First-principles data

With PBEsol ΔSCF on HSE06 geometries, we obtain for an O atom (bonded to 1 Si at 1.64 Å and 2 Zr at 2.13 to 2.23 Å; 4.9 Å from the defect's centre; 0.1 Å into the amorphous ZrO2 from the interface) at an O vacancy (charge +1; spin moment 1 μB; 2.8 Å into the amorphous ZrO2 from the interface) in a stack of all-amorphous ZrO2-on-SiO2 stack (remark: atoms' shifts narrowly missed their lab check; one small model of the interface; the mean of any spin-split line; includes a wider rearrangement of the stack; atoms move off their sites) an O 1s BE shift (reference: mean peak position inside the amorphous ZrO2, defect absent) of 0.96 eV.
With r²SCAN ΔSCF, we obtain for an O atom (neighbours Zn at 2.01 Å (which has 5 O), In at 2.10 Å (6 O), In at 2.10 Å (5 O), In at 2.27 Å (6 O)) in amorphous In-Ga-Zn oxide (In:Ga:Zn = 5:1:3) (defect-free, quenched sample 6) (remark: not checked against measurements; a learned potential made the glass) a core-electron binding energy shift ΔCEBE of O 1s from the O mean in the defect-free film of -0.39 eV.